First-principles data

At the PBE0 level, C on O's site next to N on O's site in β-Ga2O3 [C2/m] (remark: C_O–N_O(+4) may not be converged; the host may rearrange around C_O–N_O(+4)) shows a pair binding energy for C_O[+4] + N_O[0] ⇌ (C_O-N_O)[+4] (isolated defects minus complex) of 0.86 eV.
According to r2SCAN, Mo on In's site next to Zn on In's site in bixbyite In2O3 [Ia-3] has a pair binding energy for Mo_In[+3] + Zn_In[−1] ⇌ (Mo_In-Zn_In)[+2] (isolated defects minus complex) of 1.41 eV and a pair binding energy for Mo_In[+2] + Zn_In[−1] ⇌ (Mo_In-Zn_In)[+1] (isolated defects minus complex) of 1.00 eV.